Calculations on AgCuAl₂Se₄ (I4̄2m) with PBEsol yield a bulk modulus K of 68 GPa. Calculations on RuPdAs (P4/nmm) with SOGGA11 yield a bulk modulus K of 142 GPa. With PET-OMat-S (machine-learned potential), we obtain for CrFe₄Co (F4̄3m) a bulk modulus K of 129 GPa. With PBEsol, we obtain for RbMg4SbBi2 (P4/mmm) a bulk modulus K of 23 GPa. Calculations on HfZr₂TiN₂ (Amm2) with PBEsol yield a bulk modulus K of 197 GPa. Calculations on CoNi₃Cu₂ (P3m1) with MACE-MPA-0 (machine-learned potential) yield a bulk modulus K of 183 GPa. Calculations on Pt₂In₂Sn (P3̄m1) with PET-MAD-S 1.6 (machine-learned potential) yield a bulk modulus K of 100 GPa. With PBEsol, we obtain for TiW₃CN₃ (P6̄m2) a bulk modulus K of 384 GPa. Calculations on FeNiSi₂ (P4/mmm) with PBEsol yield a bulk modulus K of 210 GPa. With PBEsol, we obtain for MoNi₂ (Cmcm) a bulk modulus K of 262 GPa. Calculations on Sr₂Ag₂AsPO₈ (Amm2) with PBEsol yield a bulk modulus K of 89 GPa. Calculations on Ga3B2As4Sb (Cm) with PET-MAD-S 1.6 (machine-learned potential) yield a bulk modulus K of 80 GPa.